DFT results

crystal & space group & case & theory & remark & result \\
\hline
(11$\bar{2}$0) tantalum monophosphide surface & No. 187 & t$_{film}$ = 6.6 Å & RPBE & - & workfunction 4.0 eV \\
ordered Ta$_{0.5}$Nb$_{0.5}$N & No. 6 & - & r²SCAN & - & average nearest-neighbor distance around N (CN = 5) 2.144 Å \\
ordered WS$_{1.5}$Se$_{0.5}$ & No. 8 & freestanding sheet, 3-layer slab & r2SCAN+rVV10 & doubtful & average electron effective mass 0.45 m₀ \\
Sn$_{5}$MgO$_{6}$ & No. 25 & - & SevenNet-l3i5+D3(BJ) (machine-learned potential) & - & B$_{0}$ 36 GPa \\
GaSb & - & (110) film, about 11 Å thick, with Bi for the outermost Sb & HSE06@PBE & - & computed band gap 0.8 eV \\
(110) ordered Zr$_{0.5}$Ti$_{0.5}$N surface & No. 123 & t$_{film}$ = 4.4 Å & GGA-PBEsol & - & workfunction 2.0 eV \\
Ni$_{2}$CaAs$_{2}$ & No. 139 & - & GGA-PBE & - & formation energy -0.7 eV per atom \\
Sn3SiGe4 & P-43m & - & GFN1-xTB (tight binding) & - & B$_{0}$ 69 GPa \\
(001) α-zirconium monosilicide surface & No. 62 & t$_{film}$ = 5.3 Å & GGA-PBEsol & - & E$_{surf}$ 2.5 J m⁻² \\
LiAgSe & No. 216 & - & GGA-PBE & - & average volume per atom 21 Å^3/atom \\
SnGe9 & Cm & - & GFN1-xTB (tight binding) & - & DOS near E$_{F}$ (about ±0.4 eV) 0.087 states/eV per atom \\
ordered Cd$_{0.5}$Hg$_{0.5}$S & No. 115 & - & Stillinger-Weber (force field) & - & average volume per atom 25 Å^3/atom \\